{"formula": "Ta2Ti2CN3", "sg": "P3m1", "xc": "SCAN", "cell volume per atom [A^3/atom]": 10.5}
{"formula": "rubidium tetrachlorozincate", "sg": "I4/mmm", "xc": "PBEsol", "E_f [eV per atom]": -1.65}
{"formula": "CuPt₄", "sg": "I4/m", "xc": "PBEsol", "E_f [eV per atom]": -0.07}
{"formula": "diindium pentatelluride", "sg": "I4/m", "case": "-4.5% (001) biaxial strain", "xc": "PBEsol", "elastic strain energy [meV per atom]": 25.31, "avg. in-plane stress (+ = tension) [GPa]": -3.251}
{"formula": "gallium niobate", "sg": "I4̄m2", "xc": "PBEsol", "m_h* (harmonic average over directions) [m0]": 1.248, "Voigt–Reuss–Hill shear modulus [GPa]": 48.02, "Hill-averaged Young's modulus [GPa]": 132.3, "C11 [GPa]": 328.9, "C12 [GPa]": 135.8}
{"formula": "Bi₂CaBaO₄I₂", "sg": "Amm2", "case": "+3% (001) biaxial strain, out-of-plane dimension fixed", "xc": "PBEsol", "lowest optical phonon frequency at Γ (imaginary shown as negative) [cm⁻¹]": 33.37, "relative permittivity ε_r (electronic contribution, averaged over directions)": 5.034, "static refractive index n(0) averaged over directions": 2.244}
{"formula": "Zr₃N₂", "sg": "R3m", "xc": "PET-MAD-S 1.6 (machine-learned potential)", "E_f [eV per atom]": -1.55}
{"formula": "Mo₂VTiO₆", "sg": "R3", "case": "+3.6% (0001) biaxial strain, out-of-plane dimension fixed", "xc": "vdW-DF-C09", "remark": "doubtful", "magnetic moment [μB/atom]": 0.10}